First-principles data

At the RPBE level, A15 Nb3Te shows a RPBE adsorption energy of H relative to that of N of 1.14 eV.
At the r²SCAN+rVV10 level, a neutral Te vacancy in Cu2CdSnTe2Se2 [Fmm2] shows a change in net magnetic moment per vacancy of 0.00 μ_B.
According to r2SCAN, ordered Mg0.75Zn0.25S [No. 31] has an Eb (hydrogenic donor) of 89.7 meV, an effective donor Bohr radius aD of 11.8 angstrom and a static permittivity εs in the screened Coulomb potential of a point charge of 6.8.
According to r²SCAN+rVV10, Ag2InTe3 [Imm2] (face: (1 0 0)) (remark: with most of the surface rearranged) has an area-weighted mean surface energy from the Wulff construction of 0.38 J/m^2, a flatness of the equilibrium crystal habit of 1.07, an elongation ratio of the Wulff shape of 1.06, a sphericity Ψ of the equilibrium particle shape of 0.95, an E_form (5 nm NP) of -0.083 eV atom⁻¹ and an area fraction of {100} facets in the Wulff shape of 0.0 %.
At the r²SCAN+rVV10 level, Cs2Te2 [Pbam] shows an E_f of -1.1 eV atom⁻¹.
At the r2SCAN level, Ba3NaO (011) [No. 38] (remark: on the Ba side of (011), with the saddle 0.03 eV below the gas) shows a dissociative adsorption barrier of gas-phase NH3 (r2SCAN) of 0.00 eV.
According to r2SCAN, TiZr2O6 (010) [No. 60] has a γ_surf of 1.3 J/m^2.
According to RPBE, Y4Ge3 [I-43d] (compare: mixture) has a RPBE equilibrium volume of 25.54 A^3/atom and a ΔEf (RPBE) of -0.873 eV atom⁻¹.
At the r²SCAN+rVV10 level, In3HfMg2 [No. 65] shows a bulk modulus B of 73 GPa.
At the r²SCAN+rVV10 level, CdMg2TeSe2 [No. 9] shows a theoretical density of 4.28 g/cm^3, a formation energy with respect to competing phases of 63 meV/atom and a cohesive energy per atom of 3.24 eV atom⁻¹.
At the r2SCAN level, Be_{i} in VTi5C4 [No. 12] shows an interstitial beryllium binding energy of -1.44 eV, a relaxation volume of one Be interstitial of 8.6 Å^3 and a ΔM_tot of the cell on adding one Be atom of 0.00 μ_B.
At the HSE06 level, Zn3SeS2 [No. 36] shows a computed bandgap of 3.1 eV.
According to r²SCAN+rVV10, CoTi [No. 221] (NSP calculation) has a mean atomic volume of 13 A^3/atom.
At the r2SCAN level, V7Ga [I4/mmm] shows a maximum local magnetic moment of 1.03 μ_B, a magnetization of 0.00 T, a magnitude of the spin polarisation P at the Fermi energy of 0.00 % and a lowest energy among non-FM spin configurations, referenced to FM of -32 meV per magnetic atom.
At the r²SCAN+rVV10 level, the (131) surface of Sc6SeS5 [C2/m] shows a γ_surf of 0.8 J/m^2.
At the the study of doping limits (r²SCAN, against HSE06's band edges) level, MoErO4Br [No. 2] shows an EF − EV at the p-type doping limit of 0.35 eV.
At the r²SCAN+rVV10 level, AlAgSiSe4 (001) [No. 82] shows a γ_surf of 0.7 J/m^2.
At the r²SCAN+U level, NiSb2O4 [P42/mbc] shows a maximum local magnetic moment of 1.70 μ_B, a magnetization of 0.00 T and a lowest energy among non-FM spin configurations, referenced to FM of -6.2 meV per magnetic atom.
At the r2SCAN level, Y16Hf4N21 [P1] (no spin) shows a mean atomic volume of 14 A^3/atom.
At the r²SCAN+rVV10 level, Mg2NiZn3 [R-3m] shows a bulk modulus B of 96 GPa.
At the RPBE level, the (0001) surface of Zr4GaN2 [P63/mmc] (remark: on (0001), nearest to Zr) shows an activation barrier Ea for dissociating gaseous N2 on the surface, calculated with the RPBE functional of 0.01 eV.
At the the study of a defect (r²SCAN, against HSE06's band edges, with one trapped carrier's self-interaction removed) level, Na_{i} in ZrSi2O6 [No. 15] shows a formation energy of the defect with the Fermi level at mid-gap, under growth conditions that favour it of -1.45 eV and a formation energy of the interstitial with the Fermi level at midgap, referenced to the pure element of -2.45 eV.
At the HSE06 level, InTl3O6 [No. 148] shows a computed bandgap of 0.8 eV.
At the HSE06 level, In3Ga5O12 [Cm] shows a computed Eg^dir of 3.58 eV and a computed band gap with SOC of 3.55 eV.